Simulation summary

formula, space group, case, theory, result
Zr4N3, "C2/m, #12", (31-1) surface plane, r²SCAN, E_ads(H) from r2SCAN -0.73 eV; ΔE_ads(OH) at the r²SCAN level -1.894 eV; r2SCAN adsorption energy of H relative to that of OH 1.17 eV
monoclinic TaNi3, -, -, r²SCAN, E_ads(H) from r2SCAN -0.78 eV; ΔE_ads(OH) at the r²SCAN level -1.376 eV; r2SCAN adsorption energy of H relative to that of OH 0.59 eV
ScFeGe, "P-62m, #189", (11-21) surface plane, r²SCAN, E_ads(H) from r2SCAN -1.118 eV; ΔE_ads(CO) at the r²SCAN level -2.68 eV; r2SCAN adsorption energy of H relative to that of CO 1.56 eV
Ce2Mg6Si3, "P-62m, #189", (11-21) surface plane, r²SCAN, E_ads(H) from r2SCAN -0.81 eV; E_ads(S) from r2SCAN -2.95 eV; r2SCAN-calculated ΔΔE_ads(H − S) 2.14 eV
Pd3Te2, "Cmcm, #63", (110) surface plane, r²SCAN, E_ads(H) from r2SCAN -0.18 eV; ΔE_ads(CO) at the r²SCAN level -0.94 eV; r2SCAN adsorption energy of H relative to that of CO 0.76 eV
rocksalt tantalum monocarbide, -, "(100) surface plane, slab: large", r²SCAN, E_ads(H) from r2SCAN -0.03 eV
W2B, I4/mcm, (001) surface, r²SCAN, E_ads(H) from r2SCAN -0.89 eV; E_ads(Cl) from r2SCAN -2.18 eV; r2SCAN-calculated ΔΔE_ads(H − Cl) 1.28 eV
Cu3Au-type Pt3In, -, (111) surface plane, r²SCAN, E_ads(H) from r2SCAN -0.66 eV; E_ads(O) from r2SCAN 1.20 eV; r2SCAN-calculated ΔΔE_ads(H − O) -1.87 eV
Fe3Ni6Zn, "P21/m, #11", (113) surface plane, r²SCAN, E_ads(H) from r2SCAN -0.71 eV; E_ads(S) from r2SCAN -2.21 eV; r2SCAN-calculated ΔΔE_ads(H − S) 1.50 eV
Ta4Os, I4/m, -, r²SCAN, E_ads(H) from r2SCAN -1.19 eV
bcc niobium metal, -, (110) surface plane, r²SCAN, E_ads(H) from r2SCAN -1.01 eV; E_ads(O) from r2SCAN -2.45 eV; r2SCAN-calculated ΔΔE_ads(H − O) 1.45 eV
CeNiAl, "P-62m, #189", (11-21) surface plane, r²SCAN, E_ads(H) from r2SCAN -0.72 eV; ΔE_ads(CH3) at the r²SCAN level -0.08 eV; r2SCAN adsorption energy of H relative to that of CH3 -0.64 eV
HfZr3C4, Pm-3m, "(100) surface, slab: large", r²SCAN, E_ads(H) from r2SCAN -0.62 eV; ΔE_ads(OH) at the r²SCAN level -0.191 eV; r2SCAN adsorption energy of H relative to that of OH -0.43 eV
SmYFe6, "R3m, #160", (0001) surface plane, r²SCAN, E_ads(H) from r2SCAN -0.59 eV; E_ads(S) from r2SCAN -3.75 eV; r2SCAN-calculated ΔΔE_ads(H − S) 3.16 eV
Zr6PtGa, "P4/mmm, #123", "(112) surface plane, slab: large", r²SCAN, E_ads(H) from r2SCAN -1.29 eV; ΔE_ads(OH) at the r²SCAN level -2.909 eV; r2SCAN adsorption energy of H relative to that of OH 1.61 eV
Y2Pt4Ga3, "Cmce, #64", (021) surface plane, r²SCAN, E_ads(H) from r2SCAN -0.52 eV; ΔE_ads(OOH) at the r²SCAN level 2.14 eV; r2SCAN adsorption energy of H relative to that of OOH -2.66 eV
Ni3Sb, "Pm-3m, #221", "(111) surface plane, slab: large", r²SCAN, E_ads(H) from r2SCAN -0.76 eV; ΔE_ads(CO) at the r²SCAN level -1.879 eV; r2SCAN adsorption energy of H relative to that of CO 1.12 eV
Ni2HfSi, "P63/mmc, #194", (0001) surface plane, r²SCAN, E_ads(H) from r2SCAN -1.09 eV; E_ads(S) from r2SCAN -4.271 eV; r2SCAN-calculated ΔΔE_ads(H − S) 3.18 eV
CuRhS4, "P21/c, #14", (010) surface plane, r²SCAN, E_ads(H) from r2SCAN -0.48 eV
Y3Cu4Si4, "Immm, #71", (121) surface plane, r²SCAN, E_ads(H) from r2SCAN -0.51 eV; ΔE_ads(CH3) at the r²SCAN level 0.16 eV; r2SCAN adsorption energy of H relative to that of CH3 -0.68 eV
manganese ditelluride (MnTe2), "Pnnm, #58", (120) surface plane, r²SCAN, E_ads(H) from r2SCAN 0.49 eV; E_ads(N) from r2SCAN 2.14 eV; r2SCAN-calculated ΔΔE_ads(H − N) -1.644 eV
CuAu-I-type MnPd, -, (101) surface plane, r²SCAN, E_ads(H) from r2SCAN -0.43 eV; E_ads(S) from r2SCAN -1.92 eV; r2SCAN-calculated ΔΔE_ads(H − S) 1.49 eV
NbTe4, P4/mcc, "(100) surface, slab: large", r²SCAN, E_ads(H) from r2SCAN 0.29 eV; E_ads(N) from r2SCAN 2.18 eV; r2SCAN-calculated ΔΔE_ads(H − N) -1.89 eV
Co5Ir4, "I4/mmm, #139", (301) surface plane, r²SCAN, E_ads(H) from r2SCAN -0.531 eV
Zr3Ti2Ga3, P63/mcm, (0001) surface, r²SCAN, E_ads(H) from r2SCAN -1.355 eV
Pd13Se2, "P-1, #2", (001) surface plane, r²SCAN, E_ads(H) from r2SCAN -0.58 eV; E_ads(S) from r2SCAN -1.60 eV; r2SCAN-calculated ΔΔE_ads(H − S) 1.02 eV
Ti3GeN2, "P63/mmc, #194", (10-10) surface plane, r²SCAN, E_ads(H) from r2SCAN -0.05 eV